First-principles data

[DD-PBE0 on HSE06 geometries] diamond cubic Si (#227), Rh at a substitutional site, charge 0, spin 1/2, about C3v symmetry, nucleus: Si with 1 Rh at 2.34 Å and 3 Si at 2.34 Å, with the most spin (remark: sensitive to the k-mesh; the isotropic part lacks core polarization): isotropic ²⁹Si hyperfine coupling a = -66.7 MHz, axial ²⁹Si hyperfine coupling b (A∥ = a + 2b) = -25.7 MHz